First-principles data

* Y$_2$NiSi (space group Amm2, no. 38): r2SCAN states at the Fermi level 0.74 per eV per atom
* Al$_5$O$_8$ (space group P6$_3$mc, no. 186): r2SCAN states at the Fermi level 0.34 per eV per atom